- monoclinic Al₄Co₂Cu [C2/m]: PET-OMat-S (machine-learned potential) heat of formation -0.17 eV atom⁻¹
- tetragonal CuF₅Fr₂ [P4/mmm]: MS2 highest spin moment of any atom 1.143 μ_B
- tetragonal Au₂BaH₂S₂Sr [P4mm]: DFT (PBEsol) theoretical electronic band gap 0.52 eV
- monoclinic AgO₈S₂Y [C2/m]: mTASK me* 0.91 m₀
- orthorhombic Ba₂Pb₄PdPt [Amm2]: DFT (r2SCAN) heat of formation -0.66 eV atom⁻¹
- tetragonal CoMgRhZr [P4̄2m]: DFT (PBEsol) mean density of states in a window of roughly ±0.4 eV centred on EF 0.410 states/eV per atom, G_VRH 64.39 GPa, modulus of elasticity (Hill average) 168.8 GPa, elastic stiffness coefficient c11 217.8 GPa, elastic stiffness coefficient c12 136.6 GPa, elastic stiffness coefficient c13 98.11 GPa
- tetragonal Fe₈Ge₄Li₃Zn [I4/mmm]: DFT (r2SCAN) (remark: doubtful: it relaxed to a cell whose proportions differ from the given one's by over 8%) total magnetic moment per atom 1.34 μB/atom
- tetragonal AlPd₄Zn₃ [I4/mmm]: MACE-MPA-0 (machine-learned potential) (remark: doubtful: it relaxed to a cell whose proportions differ from the given one's by over 8%) min. optical phonon freq. at Γ (imag. as negative) 92.12 1/cm